Computed values

[PBE0@PBE] ordered Ba0.5Ca0.5SnO3 in P4/mmm: computed E_gap = 3.2 eV
[DFT-PBE] ordered LuTa0.5Nb0.5O4 in P2, -0.75% [100] uniaxial strain: reciprocal of the direction-averaged inverse hole effective mass = 1.976 mₑ, energy relative to the unstrained structure = 0.527 meV/atom, axial stress under uniaxial loading (tensile positive) = -1.732 GPa
[DFT (LDA)] In2ZnSnO4 in P-3m1 (remark: doubtful): near-Fermi-level density of states (DOS, window half-width ≈ 0.2 eV) = 0.311 states/eV per atom
[DFT-PBE] CsSnClI2 in P4/mmm, pressure: 4 GPa: mean atomic volume = 38 Å^3/atom
[DFT-PBEsol] HfSiO4 in Cmmm: density = 7.414 g/cc, average nearest-neighbor distance = 1.848 Å, b-axis lattice constant = 6.501 Å, unit-cell edge length c = 2.945 Å; vs experiment: HfSiO4 (hafnon, I41/amd): density = 6.97 g/cm³ (calculated from X-ray cell, synthetic)
[MACE-MPA-0 (machine-learned potential)] PdAg7 in Pmm2: frequency of the lowest Γ-point optical mode (negative values denote imaginary frequencies) = 49.57 cm^-1
[DFT-r2SCAN] ordered W0.25Mo0.75N in P6_3mc, -2% (0001) biaxial strain: a-axis length = 5.613 Å, unit-cell edge length c = 5.737 Å, density = 11.20 g/cc, average nearest-neighbor distance = 2.131 Å, shortest Mo–X distance (X in the first shell) = 2.158 Å, distance from molybdenum to the furthest atom in its first coordination sphere = 2.190 Å
[SevenNet-l3i5 (machine-learned potential)] ordered Ga0.75Al0.25Sb in Fmm2: energy relative to the ordered Pmm2 structure = -0.268 meV/atom
[PBE+D3] ordered AlSe0.5S0.5 in R3m: reciprocal of the direction-averaged inverse hole effective mass = 0.573 mₑ
[DFT-PBEsol] Mg2Co3Cu3C2 in P-4m2, pressure: 7.5 GPa: near-Fermi-level density of states (DOS, window half-width ≈ 0.2 eV) = 0.580 states/eV per atom
[TPSS] Pt2In3 in P-3m1: near-Fermi-level density of states (DOS, window half-width ≈ 0.2 eV) = 0.235 states/eV per atom
[PBE+U] SrCrSbO4 in Pnma: magnetic moment = 0.4 μB per atom
[DFT-PBEsol] BAl2As2Sb in Imm2: mean atomic volume = 21 Å^3/atom
[DFT-r2SCAN] LaLuCO in R3m, -1.5% [0001] uniaxial strain: energy relative to the unstrained structure = 2.137 meV/atom, axial stress under uniaxial loading (tensile positive) = -2.503 GPa
[DFT-PBEsol] Nb2O5 in I4/mmm: relative energy E_rel (reference: Cmmm structure) = 121.2 meV/atom
[DFT (LDA)] ordered Zr0.5Ti0.5O2 in Cmmm, -0.5% (001) biaxial strain (remark: doubtful): me* = 0.89 mₑ